[PBE0-D3(BJ)] gas-phase reaction CH3N(CH3)CHCHN(CH3)CH3 → 2 CH3N(CH)CH3 (remark: not checked against measurements): enthalpy of reaction at 298 K = 382.1 kJ mol⁻¹, entropy of reaction at 298 K and 1 bar = 186 J/(mol K)
[r²SCAN-D4//PBE0-D3(BJ)] gas-phase reaction Si(OtBu)4 + H2O → Si(OH)(OtBu)3 + tBuOH (remark: not checked against measurements): enthalpy of reaction at 298 K = 6.3 kJ mol⁻¹
[ωB97M-V//PBE0-D3(BJ)] gas-phase reaction AlH(CH3)2 → Al(CH3)2 + H (remark: not checked against measurements): enthalpy of reaction at 298 K = 362.9 kJ mol⁻¹
[PBE0-D3(BJ)//ωB97X-D3(BJ)] addition reaction WO₂Cl₂ + H₂O → WO(OH)₂Cl₂ in the gas phase (remark: not checked against measurements): ΔH_rxn at 298 K = -42.6 kJ mol⁻¹